DFT results

We ran RPBE//rev-vdW-DF2 on the reaction Al(CH3CH(CH2)CH3)2(EtCp)* → Al(CH3CH(CH2)CH3)(EtCp)* + CH3CH(CH2)CH3* on Al/Ir-terminated IrAl(110) (remark: this method puts whole depositions too far uphill) and found that its reaction energy at infinite separation of the adsorbed species is -0.74 eV. When one impact of a neutral 42 eV Ar atom on graphite (0001) (incident along the normal, on a line that passes 0.08 Å from C at the top and 1.36 Å from C at the top, slab at 0 K) is calculated with r2SCAN molecular dynamics (remark: not checked against measurements; one trajectory, not a mean), the kinetic energy of the scattered Ar is 6.57 eV, the ratio of outgoing to incoming kinetic energy for scattered argon is 15.7 %, the Ar reflection angle (from the surface normal) is 3 deg and the lab-frame scattering angle of reflected Ar w.r.t. its incident direction is 177 deg. When the hcp Ru(0001) / 3.1 O atoms per nm² / CsCl-type RuAl(110) junction (stack given from the bottom up, 15/8 in-plane cell matching, maximum strain 2%, parallel close-packed rows) is calculated with r²SCAN (remark: an idealized interface), the net areal charge of the O from Bader (QTAIM) partitioning is -5.0 e/nm². When gaseous AsH(NMe2)⁻ (singlet, anion of: (dimethylamido)hydridoarsenic) is calculated with ωB97X-D3(BJ), the stockholder (Hirshfeld) charge on As is -0.47 e, the Hirshfeld atomic charge of the terminal H on the As centre is -0.11 e and the NMe₂ fragment Hirshfeld charge is -0.43 e. When S at the Σ7 (111) twist grain boundary in fcc Cu (replacing Cu, 2.58 solute atoms per nm²) is calculated with LAK + Landauer transport (remark: the same calculation in r2SCAN missed its lab check on pure metals' clean boundaries; the solute changed the boundary's structure; may not be converged), the change in specific resistance relative to the clean grain boundary is 0.281 fΩ m², the RA product is 0.386 fΩ m², the mean reflection coefficient for electrons is 30.1 % and the Landauer–Büttiker conductance per unit area is 0.7795 ×10¹⁵ S/m². When an O atom (bonded to 1 In and 3 Zn; 3.20 Å from the defect) at an O vacancy holding one H (charge -1; as H on metal; the missing O was bonded to 1 In and 2 Zn; nearest metals Zn at 1.8 Å, Zn at 2.0 Å, In at 2.2 Å, In at 3.2 Å and Zn at 3.3 Å) in a-InZnO (In:Zn = 1:2) is calculated with HSE06 on r2SCAN geometries (remark: such values missed their lab check; a learned potential made the glass; it may ionize in a larger cell; metals trap two of the electrons, and in HSE06 such forms are almost never as stable as charge +1), the ¹⁷O quadrupolar coupling constant C_Q is -1.45 MHz. When the reaction SiH2Cl* → SiH* + HCl(g) (elimination from an adsorbed fragment; the group's Cl leaves with one of its own H atoms) at the two atoms of one dimer (Ge-SiH2Cl and Ge-H) on otherwise H-passivated Si(001)-2×1 surface (periodic surface cell, 2.36 nm²) is calculated with rev-vdW-DF2//r2SCAN+rVV10 (remark: not checked against measurements), the reaction barrier referenced to the starting point of the path is 2.69 eV, the ΔE‡_rev (adsorbed products) is 0.31 eV and the max(Ej − Ei) over all states i and later states j of the reaction path, including the desorbed state is 2.69 eV. When the etch step CH3F(g) → CH3 (on 1 O) + F (on 1 Ti) (CH3F breaking its C-F bond) on bare tetragonal SrTiO3(001), TiO2-ended (1.21 nm² cell) is calculated with RPBE//r2SCAN+rVV10 (remark: not checked against measurements), the barrier height measured from the adsorbed state is 1.79 eV, the transition state energy with respect to the separated reactants is 1.72 eV and the energy barrier for the back reaction is 2.69 eV. We ran ωB97M-V/C-PCM//B3LYP-D4 on the aqueous cleavage of the Sc-O bond of Sc(OH)2(H2O)-OSc(OH)2(H2O) (a cluster model of Sc2O3) by water (3 further explicit waters, in pure water, hydrolysis) (remark: this method missed its lab check; the metal has fewer neighbors than in many solids, so may react far more easily than its film; the metal may hold too few waters; ωB97M-V's barriers on metals are below measured ones; forms with a further bridge, which can be much lower, were left out) and found that its Gibbs free energy barrier at 25 °C (largest rise from the reactants or any preceding minimum) is 47.7 kJ mol⁻¹ and its log10 of the reaction rate per bond in 1/s from the Eyring equation for pure water at 25 °C is 4.4. When α-PbO2-type TiO2 with 1 Mg for Ti and 2 Ta for Ti in 8 formula units (lowest arrangement found, stress-free, space group P1) is calculated with HSE06 on r2SCAN+rVV10 geometries (remark: not checked against measurements; the α-PbO2-type cell's phonons weren't tested), the computed band gap is 4.40 eV. When the gas-phase reaction ZrMe → Zr + Me is calculated with a collision-limit estimate on ωB97M-V//PBE0-D3(BJ) (remark: not checked against measurements; a ground state's spin is unsure; spin-orbit coupling is treated only roughly), the maximum possible log10 k∞ at 200 °C, k∞ in s⁻¹ is -12.0, the maximum possible log10 k∞ at 300 °C, k∞ in s⁻¹ is -7.2 and the maximum possible log10 k∞ at 400 °C, k∞ in s⁻¹ is -3.8. When CHOH(a) → COH(a) + H(a) on the Al-terminated (110) face of Al3Ti is calculated with rev-vdW-DF2 (remark: this method missed its lab check), the activation barrier relative to the adsorbed reactant is 0.47 eV.